PrMgPb in I4/mmm, gap: HSE06 by Meep, on r2SCAN → mask-induced best-focus difference between two pitches 16.1 nm, contrast for dense lines and spaces on the mask 92.4 %
InAl2P3 in Cc, temperature: 300 by Boltzmann equation in r2SCAN → isotropic average of the lattice thermal conductivity tensor at 300 K (Boltzmann transport, r2SCAN meta-GGA) 24.44 W m-1 K-1, lattice thermal conductivity along the least conductive direction at 300 K (BTE, r2SCAN) 21.86 W m-1 K-1, κL,max/κL,min at 300 K (r2SCAN, BTE) 1.19, r2SCAN BTE mode-averaged phonon linewidth normalized by frequency at 300 K 0.48 %, fractional contribution of intermode tunnelling to κph at T = 300 K from the phonon Boltzmann equation in r2SCAN 0.46 %
Ba2FeO3Br in P4/nmm by r2SCAN+U+rVV10 → total magnetic moment per atom 0.00 μ_B/atom
monoclinic N2O4 in P21/c by optB86b-vdW → D_calc 1.94 g/cm³, E_compound − E_competing phases -91 meV/atom; vs measured: N2O4 (solid, Im-3): density = 1.979 g/cm³ (78 K)
K2Cu2ThS4 in C2/m by DFT (r2SCAN) → formation enthalpy -1.43 eV/atom
InTe in Fm-3m by r2SCAN+rVV10 → polarization contrast in reflectance at 633 nm 0 points, ⟨ε2^inter⟩ (λ = 800–2500 nm) 0.0, ⟨σ_abs⟩/V over the 700–1350 nm band for a small sphere in H₂O 16.3 μm² per μm³, ⟨σ_abs⟩/V over the 400–700 nm band for a small sphere in H₂O 10.1 μm² per μm³
ScHf in P-6m2 by G0W0@r2SCAN → G0W0 electron lifetime at 2 eV 4.1 fs, single-shot GW inelastic MFP of excited electrons at 2 eV 1.1 nm, single-shot GW inelastic MFP of excited electrons at 5 eV 0.3 nm, G0W0 hole lifetime at 2 eV 1.9 fs, G0W0 hole inelastic mean free path at 2 eV 0.9 nm
Sc2MoO6 in P42/mnm by Boltzmann equation in the hybrid HSE06 → off-diagonal share of the lattice thermal conductivity at 300 K in an HSE06 BTE calculation 18.05 %, ratio of maximum to minimum directional lattice thermal conductivity at 300 K from the Boltzmann transport equation with HSE06 1.08, lattice thermal conductivity along the least conductive direction at 300 K (BTE, HSE06) 4.83 W m-1 K-1, phonon ⟨Γ/ω⟩ at 300 K (HSE06, BTE) 5.60 %, HSE06 lattice thermal conductivity κ_lat at 300 K, averaged over x, y and z 5 W m-1 K-1
Ti4GaSn in P-6m2, gap: HSE06, wavelength: 193, period: 100, width: 30, height: 150 by Meep, on PBEsol → 193 nm extinction ratio as a wire-grid polarizer 22.0 dB, 193 nm transmittance as a wire-grid polarizer 32 %
SmMoO4F in P21/c by DFT (r2SCAN) → maximum phonon frequency ω_max at the Gamma point (no NAC) 989 cm⁻¹, dS/dΩ of the strongest Raman line within 120–400 cm⁻¹ 36.8 10⁻⁹ per cm and steradian, area of the most intense Raman band in the 120–400 cm⁻¹ range as a percentage of the full-spectrum area 4 %, combined scattering efficiency of all Raman peaks from 120 to 400 cm⁻¹ (longitudinal optical phonons omitted) 330.4 10⁻⁹ per cm and steradian
NiAs-type AuSn by DFT (LDA) → elastic shear modulus 26 GPa, elastic modulus (E) 71 GPa; vs measured: Young's modulus = 87 GPa (δ, bulk specimen, nanoindentation)
ilmenite-type MnSnO3 by Boltzmann equation in r2SCAN → fractional contribution of intermode tunnelling to κph at T = 300 K from the phonon Boltzmann equation in r2SCAN 4.11 %, mean fractional phonon linewidth ⟨Γ/ω⟩ at T = 300 K from r²SCAN 2.1 %